Calculated properties

Ta2Ru5As (Pbam), (100) surface, 5.4 Å film; r2SCAN+D3(BJ)-ATM; surface energy σ 2.9 J/m²
WCo$_2$Al (P4/mmm, no. 123), $\mathrm{Cr_{W}}$, 1 in 8; r2SCAN+SOC; electronic density of states near the Fermi level (within about 0.4 eV) 0.519 states/eV per atom
Cs$_3$Au$_2$Br (P4/mmm, no. 123); PET-OMat-S (machine-learned potential); C44 5.65 GPa; ν$_{VRH}$ 0.241; longitudinal sound velocity v$_l$ (polycrystalline) 1.855 km/s; polycrystalline transverse sound velocity 1.083 km/s; Debye characteristic temperature from elastic data 102.8 K
BeCdSn$_2$As$_4$ (I$\bar{4}$, no. 82); optPBE-vdW (remark: doubtful: it includes the strain energy of another functional's geometry); E$_f$ -0.1 eV atom⁻¹
Sc$_2$Zn (I4/mmm, no. 139), (100) face, 4.9 Å film; LDA; vacuum work function 2.8 eV
Nb$_8$AsP$_7$ (Amm2, no. 38), $\mathrm{C_{P}}$ (site 3 of 5), 1 in 14; PBEsol; substitution energy E$_{sub}$ 2.6 eV
SnGe5Se12 (C2); PBEsol; calculated bandgap 1.4 eV
HgZnSeTe (P3m1, no. 156); PBEsol; cell volume per atom 28 Å³ per atom
Ga$_2$In$_4$AsSb$_5$ (Pmm2, no. 25); PBEsol; calculated bandgap 0.0 eV
CeCuOTe (P4/nmm), (100) surface, 4.0 Å film; HSE06; maximum spin magnetic moment on a single atom 0.920 μ_B
ilmenite-type CuVO3 (R-3), Sb substituting for Cu, 1 in 8; RS-DDH; total spin magnetic moment of the cell 2 μ_B; maximum spin magnetic moment on a single atom 1.049 μ_B
ScCoCuIn (F-43m), (110) surface, 8.8 Å film; N12; vacuum work function 3.6 eV
trigonal K2RbCs3Sb2 (P3m1), (11-20) surface plane, 6.1 Å film; HSE06; E$_{vac}$ − E$_{VBM}$ 2.0 eV
CaYRh$_4$Sn$_2$ (P$\bar{6}$m2, no. 187), (11$\bar{2}$0) face, 6.7 Å film; r2SCAN; surface energy σ 1.3 J/m²
CoTeI (Pmmn, no. 59); rVV10; electronic density of states near the Fermi level (within about 0.2 eV) 0.528 states/eV per atom; VRH shear modulus G 20.96 GPa; Young's modulus E in the Hill approximation 51.80 GPa; ν$_{VRH}$ 0.236
Ta$_3$NbV (C2/m, no. 12); SCAN (remark: doubtful: it includes the strain energy of another functional's geometry); E$_f$ 0.0 eV atom⁻¹
CuAuO2 (P21/m); rev-vdW-DF2; electronic density of states near the Fermi level (within about 0.4 eV) 0.433 states/eV per atom
SrHg$_3$ (P6$_3$/mmc, no. 194), $\mathrm{Na_{Sr}}$, 1 in 6; PBEsol; substitution energy E$_{sub}$ 1.0 eV
Rb$_2$HgGeSe$_4$ (I$\bar{4}$, no. 82), $\mathrm{Ra_{Rb}}$ (8-fold site), 1 in 8; HSE06; calculated largest energy gap near the Fermi level 1.858 eV; calculated electronic gap between occupied and empty levels 0.000 eV
Na$_2$TcI$_6$ (R$\bar{3}$, no. 148), atomically thin sheet, 1 layer; rVV10; E$_f$ -0.8 eV atom⁻¹
SrMn$_2$F$_6$ (C2/m, no. 12), (010) face, 4.1 Å film; r2SCAN (remark: not the ground state); maximum spin magnetic moment on a single atom 4.231 μ_B
Ga5AlP5Sb (Pmm2), neutral Ga vacancy (site 2 of 5), 24-atom cell, from the pure elements; LDA (remark: doubtful: it includes the strain energy of another functional's geometry); energy of formation 4.3 eV
TaNbMo$_2$ (Cmm2, no. 35), (010) face, 4.6 Å film; PBEsol; surface energy σ 2.8 J/m²
In$_4$NPAs$_2$ (P$\bar{4}$2m, no. 111), $\mathrm{Va_{N}}^{0}$, 32-atom cell, from the pure elements; r2SCAN+D3(BJ)-ATM; energy of formation 1.3 eV